Simulation summary

[transition-state theory on ωB97M-V//r2SCAN+rVV10] Si(100)-(2×1), with one H on each dimer atom, reaction Si-H* + Hf(NEtMe)4 → Si-Hf(NEtMe)3* + HNEtMe (ligand exchange on a hydrogen-ended surface), 1.18 nm² cell (remark: not checked against measurements; a lower path may exist; crowded by its periodic images; the products lie above the transition state): log10(k/s⁻¹) from the adsorbed state at 100 °C = 1.4, log10(k/s⁻¹) from the adsorbed state at 200 °C = 3.8, log10(k/s⁻¹) from the adsorbed state at 300 °C = 5.4, log10(k/s⁻¹) from the adsorbed state at 400 °C = 6.5
[transition-state theory on r2SCAN+rVV10] SiO₂(101) surface (α-cristobalite) bearing 4.9 OH/nm² as single silanols, reaction O-H* + MoCl5 → O-MoCl4* + HCl (first ligand exchange), 1.63 nm² cell (remark: this method missed its lab check on barriers): log10(k/s⁻¹) from the adsorbed state at 300 °C = 7.6, log10(k/s⁻¹) from the adsorbed state at 400 °C = 8.2
[transition-state theory on r2SCAN+rVV10] unpassivated, adsorbate-free Si(001) surface, 2×1, reaction H2O(g) → OH* + H* (dissociative adsorption; OH goes to the Si atom and H to the Ge atom) at neighbouring atoms of two dimers in one row (bare Si and bare Ge), 2.36 nm² cell (remark: this method missed its lab check on barriers; the adsorbed state is at another site; the path was followed in a higher electronic state): log10(k/s⁻¹) from the adsorbed state at 400 °C = 9.6, log10(k/s⁻¹) from the adsorbed state at 600 °C = 10.2, log10(k/s⁻¹) from the adsorbed state at 800 °C = 10.6, log10(k/s⁻¹) from the adsorbed state at 1000 °C = 10.9